Calculated properties

With r2SCAN, we obtain for KNa5Au2O2 (potassium sodium gold oxide) in I4/mmm, tetragonal (remark: doubtful: it includes the strain energy of another functional's geometry) an energy of mixing from K3AuO and Na3AuO in the Pm-3m structure of 19.14 meV/atom.